First-principles data

We ran r2SCAN+rVV10 on a surface N atom (bonded to 3 Si, and to Al of the adsorbate; level with the adsorbate-free surface's top heavy atom) beside intact adsorbed AlMe3 on clean β-Si3N4(0001) surface (coverage 0.67 per nm²) (remark: the surface is metastable, as it has a lower form; at best metastable, as a reacted form is lower) and found that its shortest N-Si bond distance is 1.72 Å, its length of the longest nitrogen–silicon bond is 1.93 Å and its r(N_surf–Al_ads) is 1.87 Å.